DFT results

r²SCAN gives amorphous Hf71Sr24Al5 oxide (remark: a learned potential made the glass) a static dielectric constant of 17.0.

r²SCAN gives amorphous In59Al33Si8 oxide (remark: a learned potential made the glass) a static dielectric constant of 12.4.

r²SCAN gives a-TiO2-SiO2-GeO2 (molar ratio 71:21:8) (remark: a learned potential made the glass) a static dielectric constant of 15.5.

r²SCAN gives a-In2O3–HfO2–SiO2 (41.8 mol% In2O3, 34 mol% HfO2, 24.1 mol% SiO2) (remark: a learned potential made the glass) a static dielectric constant of 14.1.

r²SCAN predicts that a-Al0.54Y0.36Sr0.1O1.05N0.26 (remark: a learned potential made the glass) has a static dielectric constant of 12.9.

r²SCAN predicts that amorphous Si56Al23Mg21 oxide (remark: a learned potential made the glass) has a static dielectric constant of 5.76.

r²SCAN predicts that a-Y0.7Al0.11Zr0.1Hf0.09O1.32N0.18 (remark: a learned potential made the glass) has a static dielectric constant of 18.9.

r²SCAN gives a-Sc2O3–Ta2O5 (50 mol% Sc2O3, 50 mol% Ta2O5) (remark: a learned potential made the glass) a static dielectric constant of 20.2.

r²SCAN predicts that amorphous Zr38La34Hf28 oxynitride with 27% N (remark: a learned potential made the glass) has a static dielectric constant of 25.2.

r²SCAN gives a-SnO2–ZnO–WO3 (52 mol% SnO2, 32 mol% ZnO, 16 mol% WO3) (remark: a learned potential made the glass) a static dielectric constant of 15.2.

r²SCAN gives a-SnO2–In2O3–GeO2 (50 mol% SnO2, 19 mol% In2O3, 31 mol% GeO2) (remark: a learned potential made the glass) a static dielectric constant of 13.8.

r²SCAN predicts that a-Ga18Ge14As5Te63 (at.%) (remark: a learned potential made the glass) has a static dielectric constant of 21.5.

r²SCAN predicts that a-Ta2O5–Y2O3 (62 mol% Ta2O5, 38 mol% Y2O3) (remark: a learned potential made the glass) has a static dielectric constant of 19.0.

r²SCAN predicts that a-HfO2–TiO2–SrO (53 mol% HfO2, 25 mol% TiO2, 22 mol% SrO) (remark: a learned potential made the glass) has a static dielectric constant of 18.5.

r²SCAN predicts that a-In2O3-Al2O3-Ga2O3 (molar ratio 70:16:14) (remark: a learned potential made the glass) has a static dielectric constant of 15.0.

r²SCAN gives a-Zr0.69Hf0.31O1.5N0.33 (remark: a learned potential made the glass) a static dielectric constant of 24.4.

r²SCAN gives a-SnO2–In2O3–SiO2 (69.6 mol% SnO2, 24.2 mol% In2O3, 6.2 mol% SiO2) (remark: a learned potential made the glass) a static dielectric constant of 14.4.

r²SCAN predicts that a-SnO2–ZnO–SiO2 (46 mol% SnO2, 28 mol% ZnO, 26 mol% SiO2) (remark: a learned potential made the glass) has a static dielectric constant of 11.9.

r²SCAN gives amorphous Ta91Si9 oxide (remark: a learned potential made the glass) a static dielectric constant of 16.1.

r²SCAN predicts that a-Nb2O5-Ta2O5 (molar ratio 51:49) (remark: a learned potential made the glass) has a static dielectric constant of 22.3.

r²SCAN predicts that a-Al2O3–HfO2–SrO (62.6 mol% Al2O3, 27.6 mol% HfO2, 9.8 mol% SrO) (remark: a learned potential made the glass) has a static dielectric constant of 10.7.

r²SCAN predicts that a-Hf0.91Si0.09O1.41N0.4 (remark: a learned potential made the glass) has a static dielectric constant of 19.2.

r²SCAN predicts that amorphous In65Sn15Al13Ga7 oxide (remark: a learned potential made the glass) has a static dielectric constant of 15.2.

r²SCAN predicts that amorphous Zn75Sn18Ga7 oxide (remark: a learned potential made the glass) has a static dielectric constant of 13.5.